Calculated properties

Crystal  Space group  System  Method  Remark  Result  observed
γ-GdH3  -  -  TM  -  DOS near EF (about ±0.4 eV) 0.016 states/eV per atom; largest local spin magnetic moment μ_spin 6.772 μ_B  -
VCu3O6  Cmc21  -  DFT-LDA  -  magnetization M 0.00 μB per atom  -
Hf3ZrS5Te3  Pm  -  HSE06+D3(BJ)  -  calculated electronic gap between occupied and empty levels 0.019 eV  -
In4Pd5Pt4  No. 2  -  HSE  -  DOS near EF (about ±0.4 eV) 0.320 states/eV per atom  -
AlZnPdRh  No. 99  -  r²SCAN  -  cell parameter a 3.021 Å; cell length c 5.959 Å  -
In2GaTeSe2  P3m1  Si substituting for Ga (next to 1 In and 3 Se), 25% Si  r2SCAN+D3(BJ)  -  cell parameter a 4.060 Å; cell length c 25.11 Å; mean distance between the dopant and its 4 nearest neighbours 2.504 Å; relative change in volume per atom 0.341 %  -
Cr3Rh5  Amm2  -  GGA-PBEsol  doubtful  transverse elastic wave velocity in the polycrystal 3.753 km s⁻¹; Debye temperature derived from elastic moduli 532.2 K  -
Co4IrTi  No. 216  Ti-site Nb, dopant: Nb, 25%  optB88-vdW  -  DOS near EF (about ±0.4 eV) 1.333 states/eV per atom; spin polarization near the Fermi level -48.35 %; M_tot per cell 22.03 μ_B; largest local spin magnetic moment μ_spin 1.381 μ_B  -
Al4PtCa  No. 63  (110) face, film thickness 8.1 Å  HSE  doubtful: the cells may differ in a second way, such as a distortion that only some of them made, so their differences needn't come from the stated change  work function 3.76 eV  -
Ag2YbSi2  No. 139  (100) face, film thickness 6.2 Å  r²SCAN  -  calculated VBM–CBM gap 0.00 eV  -
MnTeMoO6  -  neutral Mn vacancy in a sheet, 36-atom cell  r2SCAN+rVV10  -  calculated electronic gap between occupied and empty levels 0.400 eV  -
PH4I  No. 129  nanosheet, 1L  vdW-DF-C09  -  conduction band minimum below the vacuum level 2.39 eV  -
Cu2YMg4  No. 166  -  OFR2  -  DOS near EF (about ±0.2 eV) 0.340 states/eV per atom  -
Tl2TeCl2Br4  No. 12  (110) face, film thickness 11.9 Å  HSE  -  surface energy γ 0.02 J/m2  -
AuCsF6  No. 148  -  HISS  -  calculated smallest direct gap 5.577 eV  -
TiNa2TeO6  No. 148  neutral Te on the Ti site, 40-atom supercell  DD-RSH-CAM  -  calculated widest DOS gap near the Fermi level EF 2.838 eV; calculated electronic gap between occupied and empty levels 2.838 eV  -
AgP2VS6  -  sheet  HSE  not the ground state  largest local spin magnetic moment μ_spin 1.899 μ_B  -
HfSHBr  -  Nb substituting for Hf in a sheet, 1 in 9  r²SCAN  -  cell parameter a 3.512 Å; thickness between the outermost atoms 3.548 Å; mean distance between the dopant and its 3 nearest neighbours 1.980 Å; change in the in-plane area per atom -0.597 %  -
Ti6NO2  No. 162  -  MACE-MPA-0 (machine-learned potential)  -  lowest zone-centre optic mode frequency (negative when imaginary) 141.9 cm-1  -
wurtzite BeO  No. 186  Be-site Cd, site fraction 1/18  r2SCANh  -  calculated widest DOS gap near the Fermi level EF 6.989 eV; calculated electronic gap between occupied and empty levels 6.989 eV  undoped BeO (P63mc): band gap = 10.59 eV (ground-state structure, not zinc-blende; at Γ)
Ni3VSe4  No. 215  neutral N at an interstitial site, 32-atom supercell  HSE  -  DOS near EF (about ±0.4 eV) 0.454 states/eV per atom  -
Bi3Ga3Zr10  No. 189  -  HSE  -  DOS near EF (about ±0.4 eV) 0.437 states/eV per atom; Hill-averaged shear modulus GH 61.90 GPa; Hill Young's modulus EH 157.3 GPa; C11 210.8 GPa; C12 100.9 GPa; C13 48.04 GPa  -
CsBr3  No. 62  (010) face, film thickness 9.8 Å  HISS+SOC  -  calculated smallest direct gap 3.671 eV  -
AlCrTaC  No. 186  (10-10) face, film thickness 7.7 Å  r²SCAN  -  work function 4.31 eV  -
tetragonal Pt2Si  -  Pt-site Pb, site fraction 1/16  optB86b-vdW  -  DOS near EF (about ±0.4 eV) 0.367 states/eV per atom  -
Cr2CoO4  No. 141  Co-site Cu, site fraction 1/4  GGA-PBEsol  -  substitution energy 0.07 eV  -
Mg2Zn5STe6  R3m  neutral Mg vacancy (next to 1 S and 3 Te), 42-atom cell, from the pure elements  r²SCAN  -  ΔEf 4.00 eV  -
In3GeO6  No. 36  neutral Ge on the In site (5-fold site), 40-atom supercell, referenced to the pure elements  MACE-MPA-0 (machine-learned potential)  -  ΔEf 0.20 eV  -
ferroelectric α-ZnK2Br4  -  neutral missing Br atom (site 4 of 4), 28-atom supercell, referenced to the pure elements  PET-OMat-S (machine-learned potential)  -  ΔEf 3.30 eV  -
InTi2N MAX phase  -  N-site Se, site fraction 1/8  HSE  -  substitution energy 3.89 eV  -
KLuO2  R-3m  (11-20) surface, 10.1 Å film  r2SCAN+D3(BJ)-ATM  -  conduction band minimum below the vacuum level 1.06 eV  -
In8Au3Ag  No. 89  -  GGA-PBEsol  -  Γ-point frequency of the computational cell's topmost phonon branch 160.2 cm-1; mixing energy relative to AgIn2 and AuIn2 in the I4/mcm structure -4.206 meV atom⁻¹  -